Computed values

Task: estimate the DD-PBE0 on HSE06 geometries result for Hf on Al's site next to a vacancy of Al in α-Al2O3 (space group R-3c) (charge 0, spin 1, about C1 symmetry, nucleus: Al with 6 O at 1.84 to 1.99 Å, 3.38 Å from the atom with the most spin) (remark: the isotropic part lacks core polarization).
Answer: ²⁷Al Fermi contact coupling A_iso -10.1 MHz and b(²⁷Al) = (A_∥ − A_iso)/2 0.60 MHz

Q: What does r2SCAN on HSE06 geometries give for a defect pair of sulfur substituting for nitrogen and carbon substituting for nitrogen in AlN (charge +1, spin 1/2, about Cs symmetry, nucleus: Al with 3 N at 1.85 to 1.86 Å and 1 S at 2.21 Å, 3.15 Å from the atom with the most spin) (remark: the isotropic part lacks core polarization)?
A: The ²⁷Al Fermi contact coupling A_iso is 6.25 MHz and the b(²⁷Al) = (A_∥ − A_iso)/2 is 0.58 MHz.